Calculated properties

When Ge on Al's site next to S on N's site in wurtzite AlN [P63mc] (charge 0) is calculated with r2SCAN (remark: such values missed their lab check, which had only other elements), the initial-state Al 2p ΔBE referenced to the defect-free host (1 atom, distance to defect center 3.0 Å, algebraic minimum over 2 nonequivalent sites at that distance) is 0.08 eV, the initial-state Al 2p core-level binding energy shift relative to the pristine crystal, averaged over 3 atoms at 3.0 Å from the defect center (higher value of 2 inequivalent site types at that distance) is 0.35 eV, the initial-state contribution to the Al 2p XPS binding-energy shift from the pristine crystal, averaged over 2 atoms 3.4 Å from the defect centre is 0.04 eV and the initial-state contribution to the Al 2p XPS binding-energy shift from the pristine crystal, averaged over 2 atoms 3.5 Å from the defect centre is -0.10 eV.